Calculated properties

compound  space group  system  functional  remark  result
(010) orthorhombic MgCd$_{3}$O$_{4}$ surface  Amm2  thickness t = 13.0 Å  PBEsol  -  mean distance to the nearest neighbour 2.056 Å; distance between the film's outermost nuclei 11.59 Å; shortest distance between two atoms 1.959 Å
YPaO4  I41/amd  (110) surface, 7.5 Å film  r2SCAN  -  mean distance to the nearest neighbour 2.186 Å; distance between the film's outermost nuclei 5.751 Å; shortest distance between two atoms 2.132 Å
(0001) hexagonal Mg$_{3}$Sn surface  P6$_{3}$/mmc  thickness t = 12.9 Å  r2SCAN  -  mean distance to the nearest neighbour 3.102 Å; distance between the film's outermost nuclei 10.31 Å; shortest distance between two atoms 3.085 Å
(0001) β-Ge$_{3}$N$_{4}$ surface  P6$_{3}$/m  thickness t = 4.7 Å  PBE  -  mean distance to the nearest neighbour 1.802 Å; distance between the film's outermost nuclei 3.827 Å; shortest distance between two atoms 1.744 Å
(100) tetragonal TaRuN surface  P4/nmm  thickness t = 4.5 Å  PBE  -  mean distance to the nearest neighbour 2.055 Å; distance between the film's outermost nuclei 3.130 Å; shortest distance between two atoms 1.962 Å
(001) cubic W$_{4}$GaS$_{8}$ surface  F-43m  thickness t = 4.9 Å  PBE  -  mean distance to the nearest neighbour 2.344 Å; distance between the film's outermost nuclei 2.961 Å; shortest distance between two atoms 2.335 Å
(010) orthorhombic Mg$_{4}$ZnO$_{5}$ surface  Immm  thickness t = 6.3 Å  PBEsol  -  mean distance to the nearest neighbour 2.096 Å; distance between the film's outermost nuclei 4.304 Å; shortest distance between two atoms 2.069 Å
(11-20) rhombohedral GaAlAsSb surface  R3m  thickness t = 10.5 Å  PBEsol  -  mean distance to the nearest neighbour 2.503 Å; distance between the film's outermost nuclei 9.246 Å; shortest distance between two atoms 2.432 Å
TaAsCl  R3m  sheet, 1 layer  PBE+D3(BJ)  -  mean distance to the nearest neighbour 2.594 Å; height between the outermost atoms 3.839 Å; lattice constant a 3.104 Å
SnF2  Fm-3m  (111) surface, 16.7 Å film  PBEsol  doubtful  mean distance to the nearest neighbour 2.386 Å; distance between the film's outermost nuclei 14.17 Å; shortest distance between two atoms 2.297 Å
(010) orthorhombic LiC surface  Immm  thickness t = 7.2 Å  PBEsol  -  mean distance to the nearest neighbour 1.731 Å; distance between the film's outermost nuclei 5.928 Å; shortest distance between two atoms 1.259 Å
PdNiTe4  C2/m  (010) surface, 6.0 Å film  PBE  -  mean distance to the nearest neighbour 2.551 Å; distance between the film's outermost nuclei 4.064 Å; shortest distance between two atoms 2.479 Å
(11-20) hexagonal LiCuS surface  P6$_{3}$/mmc  thickness t = 3.9 Å  r2SCAN  -  mean distance to the nearest neighbour 2.193 Å; distance between the film's outermost nuclei 3.738 Å; shortest distance between two atoms 2.151 Å
CdZnTe2  P3m1  (11-20) surface, 9.0 Å film  PBE  -  mean distance to the nearest neighbour 2.676 Å; distance between the film's outermost nuclei 7.456 Å; shortest distance between two atoms 2.600 Å
(110) CsCl-type CoFe surface  -  thickness t = 7.9 Å  PBEsol  -  mean distance to the nearest neighbour 2.390 Å; distance between the film's outermost nuclei 6.014 Å; shortest distance between two atoms 2.343 Å
(001) orthorhombic TiNiSi surface  -  thickness t = 13.9 Å  PBEsol  -  mean distance to the nearest neighbour 2.373 Å; distance between the film's outermost nuclei 12.67 Å; shortest distance between two atoms 2.249 Å
(11-20) rhombohedral Ta$_{2}$Nb$_{2}$C$_{3}$ surface  R3m  thickness t = 7.8 Å  PBEsol  -  mean distance to the nearest neighbour 2.100 Å; distance between the film's outermost nuclei 6.212 Å; shortest distance between two atoms 2.010 Å
(100) orthorhombic TiSi surface  Cmmm  thickness t = 7.2 Å  PBEsol  -  mean distance to the nearest neighbour 2.616 Å; distance between the film's outermost nuclei 5.465 Å; shortest distance between two atoms 2.585 Å
(111) L12 Ag$_{3}$Mg surface  -  thickness t = 4.8 Å  PBE  -  mean distance to the nearest neighbour 2.891 Å; distance between the film's outermost nuclei 2.401 Å; shortest distance between two atoms 2.891 Å
(10-11) hcp Sc surface  -  thickness t = 5.0 Å  r2SCAN  -  mean distance to the nearest neighbour 3.056 Å; distance between the film's outermost nuclei 2.679 Å; shortest distance between two atoms 3.007 Å
wurtzite GaAs  P63mc  (10-10) surface, 13.9 Å film  PBEsol  -  mean distance to the nearest neighbour 2.438 Å; distance between the film's outermost nuclei 12.11 Å; shortest distance between two atoms 2.376 Å
ScV2N2Br  P-6m2  (11-20) surface, 7.8 Å film  PBE  -  mean distance to the nearest neighbour 2.065 Å; distance between the film's outermost nuclei 8.302 Å; shortest distance between two atoms 1.813 Å
(110) tetragonal TiNbRu$_{2}$ surface  P4/mmm  thickness t = 6.6 Å  PBE  -  mean distance to the nearest neighbour 2.653 Å; distance between the film's outermost nuclei 4.561 Å; shortest distance between two atoms 2.598 Å
(100) orthorhombic Ga$_{2}$Al$_{3}$Sb$_{5}$ surface  Imm2  thickness t = 8.7 Å  r2SCAN  -  mean distance to the nearest neighbour 2.652 Å; distance between the film's outermost nuclei 7.136 Å; shortest distance between two atoms 2.631 Å
(10-10) ε-TaN surface  P-62m  thickness t = 6.0 Å  PBEsol  -  mean distance to the nearest neighbour 1.973 Å; distance between the film's outermost nuclei 4.514 Å; shortest distance between two atoms 1.917 Å
Bi2Sb4Te9  C2/m  sheet, 2 layers  PBE+D3(BJ)  -  mean distance to the nearest neighbour 3.034 Å; height between the outermost atoms 17.66 Å; mean spacing of the layers 10.09 Å
Fe2CoNi  Cmcm  (001) surface, 8.1 Å film  PBEsol  -  mean distance to the nearest neighbour 2.375 Å; distance between the film's outermost nuclei 6.260 Å; shortest distance between two atoms 2.342 Å
(010) monoclinic HfTiSi$_{2}$ surface  P2$_{1}$/m  thickness t = 3.7 Å  r2SCAN  -  mean distance to the nearest neighbour 2.525 Å; distance between the film's outermost nuclei 2.133 Å; shortest distance between two atoms 2.397 Å
(110) cubic TaNiSi surface  F-43m  thickness t = 9.9 Å  PBEsol  -  mean distance to the nearest neighbour 2.374 Å; distance between the film's outermost nuclei 8.163 Å; shortest distance between two atoms 2.296 Å
GeSi3C3Sn  P3m1  (11-20) surface, 5.1 Å film  PBE  -  mean distance to the nearest neighbour 1.910 Å; distance between the film's outermost nuclei 4.692 Å; shortest distance between two atoms 1.585 Å
(100) tetragonal SnP surface  -  thickness t = 5.7 Å  PBEsol  -  mean distance to the nearest neighbour 2.583 Å; distance between the film's outermost nuclei 3.713 Å; shortest distance between two atoms 2.556 Å
(11-20) rhombohedral Al$_{4}$As$_{3}$Sb surface  R3m  thickness t = 10.4 Å  PBE  -  mean distance to the nearest neighbour 2.492 Å; distance between the film's outermost nuclei 9.384 Å; shortest distance between two atoms 2.442 Å